We ran mBEEF on Se_Te^{0} (site 4 of 5) in InSb3SeTe5 [No. 160] (40-atom supercell, elemental reference states) (remark: doubtful: it includes the strain energy of another functional's geometry) and found that its defect formation energy is -0.13 eV.

We ran r²SCAN on a neutral Li interstitial in GaGe2Sb [I-42d] (32-atom cell, from the pure elements) and found that its defect formation energy is 0.00 eV.

When V_Ca^{0} (site 1 of 3) in ordered Sr0.25Ca0.75Mg [No. 123] (32-atom supercell, elemental reference states) is calculated with r²SCAN, the defect formation energy is 1.68 eV.

We ran mBEEF on Te_Ti^{0} (9-fold site) in Ti3Te2 [No. 139] (titanium-rich, 45 atoms/cell) (remark: doubtful: it includes the strain energy of another functional's geometry) and found that its defect formation energy is 1.82 eV.

We ran r²SCAN on a neutral Ti vacancy in Ti2NbIn [P4/mmm] (32-atom cell, from the pure elements) and found that its defect formation energy is 2.58 eV.

We ran r²SCAN+rVV10 on H_i^{0} in Pb2Cd2SnSe5 [No. 12] (30-atom supercell, elemental reference states) and found that its defect formation energy is 1.52 eV.

We ran LDA on V_N^{0} (next to 1 Ga) in In2Ga2N3As [No. 160] (32-atom supercell, elemental reference states) (remark: doubtful: it includes the strain energy of another functional's geometry) and found that its defect formation energy is 1.86 eV.

We ran HSE06 on O_i^{0} in Ni3CuAl4 [No. 229] (32-atom supercell, elemental reference states) (remark: doubtful: it includes the strain energy of another functional's geometry) and found that its defect formation energy is -0.53 eV.